First-principles data

Within HSE, beta-NiB4O7 is found to have a calculated energy separation between the highest filled and lowest empty states of 4.803 eV and a highest spin moment of any atom of 1.758 Bohr magnetons. The (1 0 0) surface of ordered SrS0.8Se0.2 in C2/m, #12 (6.1 Å thick film) was studied in HSEsol, where its calculated bandgap equals 1.34 eV. A (001) film of SrMgZn (about 8 Å thick (on the ordered crystal's own axes), with Eu for the outermost Sr) was studied in optPBE-vdW, where its magnetic moment per atom equals 2.38 μB per atom. The (0 0 1) surface of ZrWSi (zirconium tungsten silicide) in Pnma, #62 (8.2 Å thick film) was studied in r²SCAN, where its surface energy γ equals 2.63 J m⁻². Sn3Sb2As in I4/mmm, #139 was studied in r²SCAN, where its DOS within ~0.4 eV of EF equals 0.421 states/eV per atom. RuC2 (ruthenium carbide) in Pmmn, #59 was studied in GGA-PBEsol, where its atomic volume equals 9.2 Å³/atom. Within SOGGA, V_{In}⁰ in Sr3InO (strontium indium oxide) in Pmma, #51 (30 atoms per supercell, pure elements as reference) (remark: doubtful: it includes the strain energy of another functional's geometry) is found to have an energy of formation of 1.14 eV. Within WC, the (10-10) surface of Y-Ag-Sn compound YAgSn in P6_3mc, #186 (16.2 Å thick film) is found to have a DOS within ~0.2 eV of EF of 0.389 states/eV per atom.